Tc3H (P63/mmc) by DFT-PBEsol -> atomic volume 11.0 Å³ per atom
W9Si18N36F (P3m1) by DFT (r2SCAN) -> atomic volume 12.0 Å³ per atom
Al4Ti12C9 (C2/m, #12) by DFT (r2SCAN) -> atomic volume 11.9 Å³ per atom
La7Ti8Sb8O48Te (P1, #1) by hybrid DFT (HSE06) -> atomic volume 13.5 Å³ per atom
TiZrSr4Ge2O12 (P3_221, #154) by DFT (r2SCAN) -> atomic volume 12.0 Å³ per atom
W2Ru5BeB2 (P4/mbm) by DFT (r2SCAN) -> atomic volume 11.8 Å³ per atom
Sc2GdRb3O6 (P6_3/mcm, #193) by DFT (r2SCAN) -> atomic volume 15.6 Å³ per atom
InHfB (P-6m2, #187) by DFT (r2SCAN) -> atomic volume 16.6 Å³ per atom